With r2SCAN, we obtain for interstitial C in amorphous HfO₂ and amorphous SiO₂ layers between TiN(001) electrodes, with O in excess by 1.7 per nm² (in the electrode's outer plane at interface 1 (with the amorphous HfO2), 8.6×10¹³ per cm²) (remark: one site in one model; includes a wider rearrangement of the stack; only its sign was checked against measurements) a change in n-type Schottky barrier height, ΔSBH_n (positive with rising EWF) of -0.01 eV. Calculations on a Ti vacancy in a stack of monoclinic HfO2(001) between TiN(111) electrodes (in the outermost electrode layer at interface 1, site coordinated by 1 Hf, 3 N and 1 O, areal density 6.3×10¹³ cm⁻²) with PBEsol (remark: one site in one model; the defect moves or rebonds away from this site; the oxide holds a little charge at the Fermi level; only its sign was checked against measurements) yield a change in n-type Schottky barrier height, ΔSBH_n (positive with rising EWF) of 0.23 eV.